LAK predicts that CsPbGeO3F (space group P-6m2) has a hole conductivity effective mass (directional harmonic mean) of 1.190 m0.

r2SCAN+rVV10 predicts that MnZnB (space group Cmmm) has an atomic volume of 11 Å3/atom.

DFT-LDA predicts that Co2Pt2Ni3 (space group C2/m) (+0.8% uniaxial strain along [010]) has a D(E) averaged from about 0.2 eV below to about 0.2 eV above EF of 1.171 states/eV per atom, a spin polarisation near the Fermi level of -59.05 % and a maximum spin magnetic moment on a single atom of 1.701 Bohr magnetons.

GGA-PBEsol gives Fe2GaC (space group P-6m2) a C33 of 329.4 GPa, a C44 of 85.13 GPa, a maximum spin magnetic moment on a single atom of 1.228 Bohr magnetons, a polycrystalline Poisson's ratio ν (Hill average) of 0.334, a polycrystalline longitudinal sound velocity of 6.298 km s⁻¹ and a transverse wave speed cT in a polycrystalline solid of 3.145 km s⁻¹.